Simulation summary

Compound & Symmetry & Theory & Result & experimental value \\
\hline
Li2BaMg2Si2 & R-3m & DFT (r2SCAN) & nearest neighbours (Li–Si) 2.64 Å; nearest neighbours (Mg–Si) 2.76 Å; nearest neighbours (Ba–Mg) 3.55 Å & - \\
MgCuP$_{2}$O$_{7}$ & P$\bar{1}$ & r2SCAN+U & energy above hull 28 meV/atom; density 3.51 g/cm³ & - \\
TlCoHfS3 & P21/m & DFT (r2SCAN) & field gradient Vzz (Hf) -4.76 ×10²¹ V/m²; field gradient's asymmetry (Hf) 0.66; quadrupole coupling size (Hf) 388 MHz; highest NQR line (Hf) 79.4 MHz & - \\
C$_{7}$H$_{14}$ClNO$_{6}$ & P$\bar{1}$ & r2SCAN+rVV10 & shear modulus 5.6 GPa; Young's modulus 14.9 GPa; Poisson ratio 0.32; density 1.55 g/cm³; hydrostatic bulk modulus 12.4 GPa; universal anisotropy index 2.4 & - \\
Au$_{3}$Ir$_{3}$RhLa$_{8}$ & R$\bar{3}$m & DFT (r2SCAN) & calculated band gap 0.00 eV & - \\
Ho$_{4}$O$_{7}$BCl & P2$_{1}$/c & DFT (r2SCAN) & electrons per atom (filled shells, Cl 3p) 5.5; band centre from the valence band top (filled shells, Cl 3p) -2.02 eV & - \\
Sr2Ni4GeP3 & P4mm & DFT (r2SCAN) & shear modulus 39.2 GPa; Young's modulus 98.3 GPa; Poisson ratio 0.25; density 5.65 g/cm³; hydrostatic bulk modulus 54.9 GPa; universal anisotropy index 2.8 & - \\
ZrP$_{2}$Se$_{6}$ & R3 & r2SCAN+rVV10 shifted to the HSE06 gap & refractive index at 589 nm (across c) 3.39; refractive index at 589 nm (along c) 2.95 & - \\
Ca5Au2Ge2 & Cmce & DFT (r2SCAN) & absorption of a small sphere in water (400 to 700 nm) 20 μm²/μm³; absorption of a small sphere in water (700 to 1350 nm) 11 μm²/μm³ & - \\
NpLuO$_{4}$ & R$\bar{3}$m & DFT (r2SCAN) & energy of formation -3.60 eV/atom & - \\
CoMgSi$_{2}$O$_{6}$ & C2/c & r2SCAN+U & calculated least direct gap 3.64 eV & - \\
4H-germanium & - & DFT (r2SCAN) & mean electron mass 0.12 m_e & Ge (Fd-3m): electron mass = 0.082 m_e (light electrons (smaller of two masses)) \\
KCaPuF6 & P-31c & r2SCAN+U & magnetisation 0.34 T & - \\
V$_{6}$Fe$_{4}$Cu$_{3}$O$_{24}$ & P1 & r2SCAN+U & elastic constant (C24) 3.9 GPa; elastic constant (C25) -6.5 GPa; elastic constant (C26) 0.6 GPa; elastic constant (C34) -5.5 GPa; elastic constant (C35) -6.6 GPa; elastic constant (C36) 1.3 GPa & - \\
Ga$_{4}$Au$_{2}$Zr$_{3}$ & C2/m & DFT (r2SCAN) & electrons per atom (filled shells, Zr 4d) 3.1; band centre from the Fermi level (filled shells, Zr 4d) -2.17 eV; electrons per atom (filled shells, Au 5d) 9.5; band centre from the Fermi level (filled shells, Au 5d) -5.51 eV; electrons per atom (filled shells, Ga 4s) 1.1; band centre from the Fermi level (filled shells, Ga 4s) -7.31 eV & - \\
Al$_{2}$GaPtBa & I4mm & DFT (r2SCAN) & interband ε2 (0.5 eV) 28; interband ε2 (0.75 eV) 27; interband ε2 (1 eV) 43; interband ε2 (1.25 eV) 42; interband ε2 (1.5 eV) 25; interband ε2 (2 eV) 18 & - \\
RuIn$_{2}$I$_{8}$ & C2/m & r2SCAN+rVV10 & quadrupole coupling size (Ru) 29.2 MHz; highest NQR line (Ru) 8.29 MHz & - \\
GaInZnTe$_{4}$ & I$\bar{4}$ & r2SCAN+rVV10 & electron density of states mass 0.45 m_e; effective density of conduction states at 300 K 7.6e+18 per cm³; distance to the next conduction band 0.16 eV; hole mass 0.55 m_e; hole density of states mass 1.2 m_e; effective density of valence states at 300 K 3.2e+19 per cm³ & - \\
NpH$_{3}$F$_{9}$ & Cc & r2SCAN+rVV10 & net moment 0.08 μB/atom & - \\
Ga$_{4}$ZrSc & Immm & DFT (r2SCAN) & shear modulus 54.7 GPa; Young's modulus 139 GPa; Poisson ratio 0.27; density 6.59 g/cm³; hydrostatic bulk modulus 98.4 GPa; universal anisotropy index 2.2 & - \\
W$_{5}$NbTa$_{4}$ & P4/mmm & DFT (r2SCAN) & mean Bader basin volume (Ta) 14.7 Å³; mean Bader basin volume (Nb) 14.2 Å³; mean Bader basin volume (W) 19.0 Å³ & - \\
AgPd$_{3}$Te & P2$_{1}$/m & DFT (r2SCAN) & energy of formation -0.20 eV/atom & - \\
Ru$_{2}$Mg$_{3}$La$_{3}$ & C2/m & DFT (r2SCAN) & states at the Fermi level 0.82 per eV per atom & - \\
Zn$_{3}$Pt$_{2}$Ni$_{2}$ & C2/m & DFT (r2SCAN) & mean Bader charge (Ni) 0.02 e; mean Bader charge (Pt) -0.77 e; mean Bader charge (Zn) 0.50 e & - \\
Cd$_{2}$K$_{2}$O$_{3}$ & P2$_{1}$/c & DFT (r2SCAN) & elastic constant (C46) 2.4 GPa & - \\
Sn$_{4}$Sc$_{3}$ & Cmcm & DFT (r2SCAN) & resistivity times mean free path along worst axis 32.7 ×10⁻¹⁶ Ω m² & - \\
TaWB & Cmcm & DFT (r2SCAN) & permittivity at 633 nm (ε1) 5.1; permittivity at 633 nm (ε2) 23 & - \\
PrB$_{6}$ (praseodymium hexaboride) & Pm$\bar{3}$m & DFT (r2SCAN) & field gradient Vzz (Pr) 0.00 ×10²¹ V/m²; field gradient Vzz (B) -1.07 ×10²¹ V/m²; field gradient's asymmetry (B) 0.00; quadrupole coupling size (B) 1.05 MHz; highest NQR line (B) 0.525 MHz & - \\
PaCuKS$_{3}$ & Cmcm & hybrid DFT (HSE06) & calculated band gap 2.08 eV & - \\
Mg8ZnAl2 & Immm & DFT (r2SCAN) & mean Bader charge (Mg) 1.34 e; mean Bader charge (Zn) -3.45 e; mean Bader charge (Al) -3.65 e & - \\
RhCuAg$_{2}$Cl$_{6}$ & P1 & r2SCAN+rVV10 shifted to the HSE06 gap & refractive index at 589 nm (at 30° from a) 2.45; refractive index at 589 nm (at 53° from b) 2.53; refractive index at 589 nm (at 37° from c) 2.71 & - \\
In$_{5}$Se$_{5}$Cl & P2$_{1}$/m & r2SCAN+rVV10 shifted to the HSE06 gap & refractive index at long wavelengths 2.93; electronic permittivity 8.59; refractive index at 589 nm 3.42; birefringence at long wavelengths 0.178; birefringence at 589 nm 0.344; onset of direct absorption at 1 per μm 1.61 eV & - \\